DFT results

HSE06-D3(BJ)//r²SCAN+rVV10 gives the reaction Ga* + F* + Al(CH3)3(g) → Ga(CH3)* + AlF(CH3)2(g) at a top Ga atom (originally bonded to 6 F) on sixfold-coordinated site on GaF3(01-12) (2.01 nm² supercell) (remark: not checked against measurements; a state may be metastable) an energy of reaction for ligand uptake of -1.30 eV.